First-principles data

[DFT-r2SCAN] orthorhombic CrCu11Pd4 [Pmmm], middle pair: shortest Cr–Cr distance = 3.690 angstrom